First-principles data

r2SCAN on HSE06 geometries run on monoclinic HfO2 (P21/c), Ca on Hf's site next to a vacancy of O, charge -1, spin 1/2, on the O site with 3 Hf at a mean 2.08 Å, about C1 symmetry, nucleus: O with 3 Hf at 2.06 to 2.11 Å, 2.11 Å from the atom with the most spin (remark: the sign means little, as η is near 1) finished: oxygen-17 quadrupole coupling constant (QCC) = -1.18 MHz